| compound | system | theory | remark | longitudinal sound speed along c at open circuit [km/s] |
|---|---|---|---|---|
| Na-Ga co-doped wurtzite ZnO with 8.33% Na and 8.33% Ga on the cation sites | no applied stress, one SQS realization with cell contents Zn40Na4Ga4O48 | DFT-PBEsol | not checked against measurements; the gap is narrow, which makes responses unsure | 6.04 |
| wurtzite-type Al0.67Sc0.33N with gallium substituted on 50% of the cation sites | no applied stress, one SQS realization with cell contents Ga24Sc16Al8N48 | DFT (LDA) | - | 7.33 |
| Al0.67Sc0.33N (wurtzite, anion-site occupancy: C 2.08%, O 2.08%) | no applied stress, one SQS realization with cell contents Al32Sc16CN46O | hybrid DFT (HSE06) | - | 8.81 |
| wurtzite Al0.67Sc0.33N with Ti on 4.17% of the cation sites and C on 4.17% of the anion sites | no applied stress, one SQS realization with cell contents Al30Sc16Ti2C2N46 | DFT (r2SCAN) | - | 8.67 |
| silicon-doped wurtzite ZnO (4.17% of the cation sites) with 4.17% compensating cation vacancies | no applied stress, one SQS realization with cell contents Zn44Si2O48 | DFT (r2SCAN) | not checked against measurements | 6.23 |
| wurtzite-type Ga0.75Sc0.25N with lutetium substituted on 8.33% of the cation sites | no applied stress, one SQS realization with cell contents Ga32Sc12Lu4N48 | DFT (LDA) | not checked against measurements | 6.57 |
| wurtzite-type ZnO with cadmium substituted on 41.7% of the cation sites | no applied stress, one SQS realization with cell contents Zn28Cd20O48 | hybrid DFT (HSE06) | not checked against measurements | 5.52 |
| wurtzite Al0.67Sc0.33N with Mg on 4.17% of the cation sites and Hf on 4.17% of the cation sites | stress-free, one quasi-random Al28Sc16Hf2Mg2N48 cell | hybrid DFT (HSE06) | - | 8.13 |
| Zn-Ti co-doped wurtzite AlN with 8.33% Zn and 8.33% Ti on the cation sites | (0001) film, -1% biaxial strain, one Al40Zn4Ti4N48 SQS | DFT (r2SCAN) | not checked against measurements | 10.25 |
| wurtzite AlN with Ca on 6.25% of the cation sites and compensating vacancies on 2.08% of the N sites | stress-free, one quasi-random Al45Ca3N47 cell | DFT (LDA) | - | 10.16 |
| wurtzite AlN with La on 8.33% of the cation sites | (0001) film at 0% biaxial strain, one quasi-random Al44La4N48 cell | DFT-PBEsol | not checked against measurements | 9.45 |
| wurtzite GaN with Ca on 25% of the cation sites and Zr on 25% of the cation sites | stress-free, one quasi-random Ga24Ca12Zr12N48 cell | hybrid DFT (HSE06) | not checked against measurements | 6.14 |
| wurtzite Zn0.67Mg0.33O with Ca on 8.33% of the cation sites | stress-free, one quasi-random Zn28Mg16Ca4O48 cell | DFT (r2SCAN) | not checked against measurements | 6.64 |
| Zn-Zr co-doped wurtzite GaN with 16.7% Zn and 16.7% Zr on the cation sites | (0001) film, 0% biaxial strain, one Ga32Zn8Zr8N48 SQS | DFT-PBEsol | not checked against measurements | 6.78 |
| wurtzite-type Al0.75Sc0.25N with indium substituted on 4.17% of the cation sites | no applied stress, one SQS realization with cell contents Al34Sc12In2N48 | DFT-PBEsol | - | 8.77 |
| Be-Zr co-doped wurtzite AlN with 16.7% Be and 16.7% Zr on the cation sites | no applied stress, one SQS realization with cell contents Al32Be8Zr8N48 | DFT (LDA) | - | 8.82 |
| wurtzite Al0.75Sc0.25N with Ti on 8.33% of the cation sites and C on 8.33% of the anion sites | no applied stress, one SQS realization with cell contents Al32Sc12Ti4C4N44 | hybrid DFT (HSE06) | - | 8.91 |
| Li-Hf co-doped wurtzite AlN with 2.08% Li and 4.17% Hf on the cation sites | no applied stress, one SQS realization with cell contents Al45Hf2LiN48 | DFT (LDA) | - | 9.85 |
| wurtzite Al0.67Sc0.33N with Ca on 8.33% of the cation sites and O on 8.33% of the anion sites | stress-free, one quasi-random Al28Sc16Ca4N44O4 cell | hybrid DFT (HSE06) | - | 8.59 |
| wurtzite Ga0.75Sc0.25N with La on 4.17% of the cation sites | stress-free, one quasi-random Ga34Sc12La2N48 cell | DFT-PBEsol | not checked against measurements | 6.87 |
| Mg-Ta co-doped wurtzite AlN with 33.3% Mg and 16.7% Ta on the cation sites | no applied stress, one SQS realization with cell contents Al24Mg16Ta8N48 | DFT (r2SCAN) | - | 6.87 |
| wurtzite-type AlN with lanthanum substituted on 16.7% of the cation sites | (0001) film, -1% biaxial strain, one Al40La8N48 SQS | DFT-PBEsol | not checked against measurements | 8.56 |
| wurtzite-type GaN with gadolinium substituted on 33.3% of the cation sites | (0001) film, -2% biaxial strain, one Ga32Gd16N48 SQS | DFT-PBEsol | not checked against measurements | 5.89 |
| Li-In co-doped wurtzite ZnO with 16.7% Li and 16.7% In on the cation sites | no applied stress, one SQS realization with cell contents Zn32Li8In8O48 | DFT (LDA) | not checked against measurements; the gap is narrow, which makes responses unsure | 5.52 |